DFT results

| formula | symmetry | case | method | remark | result |
|---|---|---|---|---|---|
| AlN (P63mc) with Si on 1.39% of the Al sites (6.7×10²⁰ cm⁻³) | - | periodic array of neutral dopants, at the undoped r2SCAN lattice, site symmetry m, no spin-orbit coupling | r²SCAN | not checked against measurements; another form is close in energy, and other methods may prefer it | doping-induced shift of the lowest sublevel of the split conduction band edge (majority spin) -0.853 eV; spectral weight of the lowest majority-spin level of the split conduction band minimum 13 %; dopant-induced energy shift of the second-lowest level arising from conduction-band-edge splitting in the majority-spin channel 0.042 eV; majority-spin weight of the second-lowest level split from the CBM 85 % |
| 4H-SiC | P63mc, hexagonal | sulfur-vacancy pair (S_C–Vac_Si), 4H polytype, charge 0, spin 1, on the hexagonal site of C and the hexagonal site of Si, about Cs symmetry, nucleus: Si with 4 C at 1.83 to 1.91 Å, 1.83 Å from the atom with the most spin, mean of 2 alike, the higher in isotropic coupling's size of 2 such | DD-PBE0 on HSE06 geometries | - | Voronoi spin population of the atom 0.011 electrons |
| low quartz (SiO2) | - | tin-zirconium pair (Sn_Si–Zr_Si), charge +1, spin 1/2, about C1 symmetry, nucleus: Si with 4 O at 1.61 to 1.62 Å, 4.73 Å from the atom with the most spin | PBEsol on HSE06 geometries | the isotropic part lacks core polarization | ²⁹Si isotropic hyperfine coupling constant 0.87 MHz; axial component b of the ²⁹Si hyperfine tensor (A∥ = a + 2b) -0.08 MHz |
| splitting of adsorbed CH2CH into adsorbed C2H2 and one hydrogen adatom on the silicon-terminated (210) face of HfSi (axis lengths b < c < a) | - | - | harmonic transition-state theory on optB88-vdW//rev-vdW-DF2 | the same calculation in rev-vdW-DF2 missed its lab check on barriers | 200 °C forward rate constant, log10(k/s⁻¹) 2.6; 300 °C forward rate constant, log10(k/s⁻¹) 4.4; 400 °C forward rate constant, log10(k/s⁻¹) 5.7; base-10 logarithm of the per-site reverse rate constant in s⁻¹ at 300 °C and unit coverages 6.6 |
| CaMgSi2O6 glass | - | reaction Si-O + NH3 → Si-NH2 + H-O of one molecule with one Si-O bond, for cleavage of one typical Si–O bond of length 1.68 Å, Si center bound to 4 O, departing O bound to 2 Si and 1 Ca, angles at O of 89° and 124° to the bond | transition-state theory on r2SCAN+rVV10 | not checked against measurements; a learned potential made the glass; other bonds change too; the highest of 2 saddles; includes the molecule's move from another atom, where it may react more easily; rough, as the saddle's unstable mode wasn't resolved; no tunnelling or back reaction | decadic logarithm of the kinetic prefactor in s⁻¹ with the zero-point vibrational term at 25 °C 13.1; decadic logarithm of the kinetic prefactor in s⁻¹ with the zero-point vibrational term at 400 °C 12.9; decadic logarithm of the kinetic prefactor in s⁻¹ with the zero-point vibrational term at 900 °C 12.8 |
| amorphous oxide of Ga and Zn in the atomic ratio 1:2 | - | Zn atom (bonded to 4 O; 3.72 Å from the defect) at an O vacancy holding one H (charge +1; as H on metal; the missing O was bonded to 2 Ga and 1 Zn; nearest metals Ga at 2.1 Å, Zn at 2.3 Å, Ga at 2.4 Å, Ga at 3.0 Å and Zn at 3.2 Å) | HSE06 on r2SCAN geometries | such values missed their lab check; a learned potential made the glass; includes a lasting rearrangement of the glass | nuclear quadrupole coupling constant C_Q of ⁶⁷Zn 33.0 MHz |
| Si2N2O | Cmc21 | Al on Si's site next to B on Si's site, charge 0, spin 1, about C1 symmetry, nucleus: Si with 1 O at 1.62 Å and 3 N at 1.70 to 1.77 Å, 1.77 Å from the atom with the most spin | HSE06 | the isotropic part lacks core polarization | smallest-magnitude principal value of the ²⁹Si hyperfine tensor 14.4 MHz; ²⁹Si principal hyperfine coupling constant (intermediate in magnitude) 14.5 MHz; ²⁹Si principal hyperfine coupling constant of largest magnitude 14.8 MHz |
| gaseous RhH(SiCl3)Cl(PF3) | - | - | ωB97X-D3(BJ) | - | magnitude of the dipole moment 3.42 D |
| cubic Ta | Im-3m, cubic | gallium atoms randomly occupying tantalum lattice sites, N_defects/N_sites = 3.0/100 | LDA on PBEsol geometries | - | density of states at the Fermi level 1.2 states/(eV atom) |
| InP | F-43m, cubic | ordered alloy with beryllium at a site fraction x = 1/8 on the indium sublattice, cell formula In7BeP8, SG F-43m, charge 0, tensile axis [111], other σij = 0 | RPBE | - | true stress σ at a tensile strain of 20% 7.35 GPa |
| substitutional As on the Ga site near the interface of Al2O3 on cation-terminated In0.5Ga0.5As(001) | - | interface 1, upper (001) surface of In0.5Ga0.5As, cation-terminated, adjoining Al2O3: site 0.6 Å within In0.5Ga0.5As, bonded to 2 As + 2 O | HSE06 | one site in one model; one charge is only metastable; not converged with the cell's size; this method missed its lab check; includes rebonding | total mass-weighted displacement, 0/-2 17.1 amu^½ Å |
| nickel interstitial in amorphous Nb2O5 | - | q = +1, midgap Fermi level, mean over the most stable site in each supercell | r2SCAN+rVV10 on r2SCAN geometries | not checked against measurements; a learned potential made the glass; charge or spin leaves the guest in some cells; the glass settled further in some cells | solution energy with respect to elemental bulk Ni -0.31 eV; solution energy relative to a free Ni atom -5.16 eV |